Simulation summary

DFT (PBE) run on bct Sn in I4/mmm, (1 0 0) surface, 11.9 Å film (remark: doubtful: it includes the strain energy of another functional's geometry) finished: surface formation energy = 0.4 J m⁻² [experimental value: Sn (I41/amd): mean surface energy = 0.685 J/m² (in Sn vapour, wire stretching)]
DFT (PBEsol) run on AuAl in Pnma, (001) surface, 6.3 Å film finished: surface formation energy = 1.3 J m⁻²
RPBE run on rhombohedral CdZn4S5 in R3m, (11-20) surface, 7.7 Å film (remark: doubtful: it includes the strain energy of another functional's geometry) finished: surface formation energy = 0.2 J m⁻²
optB86b-vdW run on hcp Pd, (0001) surface, 6.8 Å film finished: surface formation energy = 1.7 J m⁻² [experimental value: Pd (fcc, Fm-3m): mean surface energy = 2.1 J/m²]
SevenNet-l3i5 (machine-learned potential) run on trigonal Cu2GaAlO4 in P-3m1, (11-20) surface, 4.4 Å film finished: surface formation energy = 1.1 J m⁻²
PW91 run on tetragonal InBi in P4/nmm, (0 0 1) surface, 4.9 Å film (remark: doubtful: it includes the strain energy of another functional's geometry) finished: surface formation energy = 0.2 J m⁻²
AM05 run on orthorhombic NbMo in Cmmm, (0 1 0) surface, 11.5 Å film (remark: doubtful: it includes the strain energy of another functional's geometry) finished: surface formation energy = 2.8 J m⁻²
PET-MAD-S 1.6 (machine-learned potential) run on orthorhombic TaW in Cmmm, (1 0 0) surface, 6.4 Å film finished: surface formation energy = 3.6 J m⁻²
DFT (PBE) run on orthorhombic Ge2N2O in Cmc21, (0 1 0) surface, 8.8 Å film finished: surface formation energy = 1.4 J m⁻²
DFT (PBE) run on osbornite (TiN), (0 0 1) surface, 18.8 Å film (remark: doubtful: it includes the strain energy of another functional's geometry) finished: surface formation energy = 1.1 J m⁻²
PW91 run on wurtzite MgTe in P63mc, (10-10) surface, 12.0 Å film (remark: doubtful: it includes the strain energy of another functional's geometry) finished: surface formation energy = 0.3 J m⁻²
DFT-LDA run on triclinic PdBiSb in P-1, (0 1 0) surface, 10.9 Å film (remark: doubtful: it includes the strain energy of another functional's geometry) finished: surface formation energy = 0.6 J m⁻²
PET-MAD-S 1.6 (machine-learned potential) run on tetragonal InAl2PAs2 in I-4m2, (1 0 0) surface, 10.1 Å film finished: surface formation energy = 0.8 J m⁻²
DFT-LDA run on β-TaNO, (0 0 1) surface, 5.1 Å film finished: surface formation energy = 2.0 J m⁻²
PET-OMat-S (machine-learned potential) run on tetragonal AlVO4 in I-4m2, (1 0 0) surface, 5.5 Å film finished: surface formation energy = 0.7 J m⁻²
DFT (PBEsol) run on HgTe in F-43m, (110) surface, 11.7 Å film (remark: doubtful: it includes the strain energy of another functional's geometry) finished: surface formation energy = 0.2 J m⁻²
PET-OMAD-S (machine-learned potential) run on brookite TiO2 in Pbca, (010) surface, 4.6 Å film finished: surface formation energy = 0.8 J m⁻² [experimental value: TiO2 (brookite, Pbca): mean surface energy = 1 J/m² (calorimetry)]
DFT (PBE) run on ZrO2 in P42/nmc, (100) surface, 5.4 Å film (remark: doubtful: it includes the strain energy of another functional's geometry) finished: surface formation energy = 1.5 J m⁻² [experimental value: ZrO2 (tetragonal, P42/nmc): mean surface energy = 0.9 J/m² (nanostructure, surface enthalpy, nanocrystalline samples, area from XRD crystallite size, oxide melt solution calorimetry)]
MACE-MPA-0 (machine-learned potential) run on orthorhombic Ni2GaAs in Pmn21, (1 0 0) surface, 3.4 Å film finished: surface formation energy = 0.9 J m⁻²
DFT (PBE) run on rhombohedral Nb2CN in R-3m, (10-10) surface, 5.4 Å film (remark: doubtful: it includes the strain energy of another functional's geometry) finished: surface formation energy = 2.7 J m⁻²
DFT (PBE) run on AgBiS in Pnma, (010) surface, 6.6 Å film finished: surface formation energy = 0.2 J m⁻²
DFT (PBEsol) run on TaVO5 in P21/m, (010) surface, 7.4 Å film finished: surface formation energy = 0.6 J m⁻²
CHGNet 0.3.0 (machine-learned potential) run on monoclinic MgV2O6 in C2/m, (0 1 0) surface, 5.2 Å film finished: surface formation energy = 0.2 J m⁻²
MEAM (force field) run on cubic Fe in Fm-3m, (0 0 1) surface, 18.7 Å film finished: surface formation energy = 2.4 J m⁻² [experimental value: Fe (δ, Im-3m): mean surface energy = 2.22 J/m² (high temperature, near melting point)]
DFT (PBEsol) run on hexagonal TiTaSi2 in P-6m2, (0 1 0) surface, 4.4 Å film finished: surface formation energy = 2.1 J m⁻²
DFT (PBE) run on orthorhombic PtNiAl2 in Pmn21, (1 0 0) surface, 4.1 Å film finished: surface formation energy = 1.6 J m⁻²
DFT (PBE) run on W3GeSi5 in Fmm2, (100) surface, 6.8 Å film (remark: doubtful: it includes the strain energy of another functional's geometry) finished: surface formation energy = 2.2 J m⁻²
DFT (PBEsol) run on Mn2NiSi in I-4m2, (100) surface, 5.4 Å film finished: surface formation energy = 2.7 J m⁻²
DFT (PBE) run on monoclinic Sc4AlN5 in C2/m, (1 0 0) surface, 18.2 Å film finished: surface formation energy = 3.3 J m⁻²
PET-MAD-S 1.6 (machine-learned potential) run on cubic YHg in Pm-3m, (1 1 0) surface, 10.4 Å film finished: surface formation energy = 1.1 J m⁻²
DFT-LDA run on orthorhombic PtRu2GaAl2 in Cmmm, (1 0 0) surface, 6.4 Å film (remark: doubtful: it includes the strain energy of another functional's geometry) finished: surface formation energy = 2.5 J m⁻²
DFT (PBEsol) run on Cd3STe2 in I-4m2, (100) surface, 9.1 Å film (remark: doubtful: it includes the strain energy of another functional's geometry) finished: surface formation energy = 0.3 J m⁻²